Computed values

We ran harmonic transition-state theory on r²SCAN+rVV10//rev-vdW-DF2 on Al(dmap)I2* → AlI2* + dmap* on the Al-terminated Ni2Al3(10-11) surface (dmap: 1-dimethylamino-2-propoxide) (remark: the same calculation in rev-vdW-DF2 missed its lab check on barriers; the barrier may be far too high, as the path may not begin at the reactant's lowest pose; DFT didn't follow the whole path; further bonds break past the saddle) and found that its base-10 logarithm of the forward reaction rate constant in s⁻¹ at 200 °C is 4.3, its base-10 logarithm of the forward reaction rate constant in s⁻¹ at 300 °C is 5.9, its base-10 logarithm of the forward reaction rate constant in s⁻¹ at 400 °C is 7.0, its log10 of the reverse rate constant in s⁻¹ at 300 °C, per site at unit coverages is 3.7 and its log10 of the reaction probability per incident gas molecule at 300 °C is 0.0.

We ran optB86b-vdW on a SnSSe (S-Sn-Se from the bottom) on ZrSe2 bilayer sliding from AbC AbC to AbC BcA stacking (atomic planes listed from the bottom, A/B/C for anions, layers strained to share one in-plane unit cell) (remark: not checked against measurements) and found that its in-plane lattice parameter a is 3.757 Å.

When S at the Σ5 (310)[001] symmetric tilt grain boundary in fcc Au (one solute atom per 0.54 nm²) is calculated with RPBE (remark: the same calculation in r2SCAN missed its lab check), the ΔE_seg for the most stable segregation site, bulk Au substitutional reference (negative = attractive) is -0.72 eV.

We ran r²SCAN on dissolved Ta in Ni3Si [Pm-3m, No. 221] (chemical potentials bounded by the elemental phases or spontaneous vacancy formation, competing compounds not considered) (remark: not checked against measurements; a lower, disordered structure isn't counted; this route is in doubt) and found that its equilibrium interstitial diffusion activation energy Q in the Ni-rich limit, measured from its lowest-energy site is 7.28 eV and its equilibrium interstitial diffusion activation energy Q in the Si-rich limit, measured from its lowest-energy site is 5.80 eV.

We ran B3LYP-D4/C-PCM on the second transition state in the aqueous oxidation of the Si-C bond of Si(OH)F2-CH3 (a cluster model of a low-k organosilicate) by H2O2 (3 further explicit waters, etchant at 1 mol/L, multistep oxidation; at this point: C-O forms, Si-C breaks, O-O breaks and H transfer) and found that its silicon–carbon separation along the bond to the leaving group is 2.012 Å and its magnitude of the unstable-mode frequency is 530 1/cm.

When the gas-phase dissociative ionization e⁻ + TiCl(NMe2) → TiCl + NMe2⁺ (rearranged) + 2 e⁻ is calculated with B2GP-PLYP-D3(BJ)//ωB97X-D3(BJ) (remark: not checked against measurements), the reaction threshold energy from thermochemistry at 0 K is 9.37 eV.

We ran r²SCAN on an O atom (bonded to 2 Ga and 1 Zn; 3.96 Å from the defect) at an O vacancy (charge 0; the missing O was bonded to 2 Ga and 1 Zn; nearest metals Ga at 1.6 Å, Ga at 1.6 Å, Zn at 2.3 Å, Ga at 2.9 Å and Ga at 3.2 Å) in amorphous Ga-Zn oxide (Ga:Zn = 5:1) (remark: not checked against measurements; a learned potential made the glass; with the core hole its sign may differ) and found that its initial-state O 1s core-level binding energy shift relative to the O average in the defect-free film is 0.03 eV and its O 1s binding energy shift in the initial-state approximation, relative to the same atom without the defect is 0.04 eV.

When PH3 adsorbed on F-terminated Si(111), with one F on each top Si atom (0.87 intact molecules per nm²) is calculated with r²SCAN+rVV10 (remark: an idealized termination), the shortest nonbonded P···F distance between adsorbate P and surface F is 2.81 Å and the largest Δr(P–H) upon adsorption is -0.006 Å.

When Au on Ti's site in tetragonal SrTiO3 [I4/mcm] (net spin 0 μB at charge -1 and 1 μB at charge -2) is calculated with r²SCAN (remark: one charge is never the lowest (negative U); depends on the cell's size; may include a distortion of the host itself; such barriers missed their lab check, and real ones can be far lower), the Eb,n (classical, CC diagram, q = -1 before capture) is 0.12 eV and the classical h⁺ capture barrier (CCD curve crossing, q_initial = -2) is 0.29 eV.

When the Hf–N complex (Hf_Y–N_O) in bixbyite Y2O3 (charge 0, on the Y site with 6 O at 2.25 to 2.33 Å, atom: O with 1 Hf at 2.12 Å and 3 Y at 2.33 to 2.38 Å, 2.1 Å from the defect) is calculated with HSE06 ΔSCF on r²SCAN geometries (remark: such values missed their lab check), the O 1s core-level shift (CLS) referenced to the ideal bulk crystal is 0.21 eV.

When one Ne atom in amorphous-phase LaAlO3 (at one cell's bottleneck, in a ring of 2 Al, 2 La and 4 O atoms, centred 1.82 Å from the nearest atom of the undisturbed glass, closest contact Ne to O 2.22 Å) is calculated with rev-vdW-DF2 on r²SCAN+rVV10 geometries (remark: not checked against measurements; a learned potential made the glass), the activation energy of permeability (peak of the lowest-barrier path across the glass, gas-phase reference) is 1.84 eV and the migration barrier from the lowest-energy site to the highest saddle point on the most favorable path through the glass is 1.57 eV.

We ran r²SCAN with a full core hole on an O atom (neighbours Ga at 1.85 Å (which has 4 O), In at 2.15 Å (5 O), In at 2.22 Å (6 O), In at 2.23 Å (5 O); 1.47 Å from the defect) at an O vacancy (charge +2; the missing O was bonded to 3 In and 1 Ga; nearest metals In at 2.0 Å, In at 2.1 Å, Ga at 2.3 Å, In at 2.5 Å and Ga at 3.3 Å) in amorphous InGaO_x (In/Ga = 1/1) (broadening = 1 eV, energy calibrated to expt. ZnO peak) (remark: not checked against measurements; a learned potential made the glass) and found that its X-ray absorption cross-section σ at O K-edge peak 1 of 3 is 1.20 Mb, its absolute height of the 2nd of 3 peaks in the oxygen K-edge absorption spectrum is 0.84 Mb and its oxygen K-edge X-ray absorption cross section at peak 3 of 3 is 0.56 Mb.

We ran ωB97X-D3(BJ) on the product complex of the gas-phase ligand exchange Cu(hfac)(cod) + AlH3 → CuH(cod) + AlH2(hfac) (singlet; cod: 1,5-cyclooctadiene, hfac: hexafluoroacetylacetonate) and found that its Cu–O separation for the bond that undergoes scission in the reaction is 3.35 Å, its Mayer bond order of the reaction's scissile Cu–O bond is 0.00, its Al–H separation for the bond that undergoes scission in the reaction is 1.81 Å, its Mayer bond order of the reaction's scissile Al–H bond is 0.49, its separation of the copper and hydrogen atoms between which the reaction forms a bond is 1.64 Å and its Cu-H MBO (bond formed on reaction) is 0.41.

We ran r²SCAN ΔSCF on HSE06 geometries on a Ga atom (bonded to 4 N at 1.93 to 1.95 Å; 3.0 Å from the defect's centre; 3.3 Å into the Al0.25Ga0.75N from the interface at the metal face (0001) of Al0.25Ga0.75N) at interstitial H (charge +1; 1.4 Å into the Al0.25Ga0.75N from the interface at the metal face (0001) of Al0.25Ga0.75N) in a stack of Si3N4 on the polar planes of Al0.25Ga0.75N (remark: atoms' shifts narrowly missed their lab check; one small model of the interface) and found that its ΔEB(Ga 2p) with respect to the mean EB inside the Al0.25Ga0.75N without the defect is 0.24 eV.

When Mg at the Σ5 (001) twist grain boundary in fcc Rh (substituting for Rh, 1.38 solute atoms per nm²) is calculated with r²SCAN + Landauer transport (remark: this method missed its lab check on pure metals' clean boundaries; may not be converged), the ΔγGB (specific resistance change from the clean GB) is 0.058 fΩ m², the RA product is 0.456 fΩ m², the ⟨R⟩, average electron reflection probability is 52.1 % and the G/A (Landauer) is 1.141 ×10¹⁵ S/m².

When a Zn atom (with a share of the trapped electrons; neighbours O at 2.03, 2.04 and 2.04 Å; nearest metal In at 2.77 Å; 2.45 Å from the defect) at interstitial H (charge -1; as a hydroxyl; nearest metals Zn at 2.4 Å, Zn at 2.4 Å, Zn at 2.5 Å, Zn at 2.8 Å and In at 2.9 Å) in amorphous In-Ga-Zn oxide (In:Ga:Zn = 1:1:2) is calculated with r²SCAN (remark: a learned potential made the glass; it may ionize in a larger cell; metals trap two of the electrons, and in HSE06 such forms are almost never as stable as charge +1; includes a lasting rearrangement of the glass), the number of s electrons gained within the atom's sphere on introducing the defect is 0.06.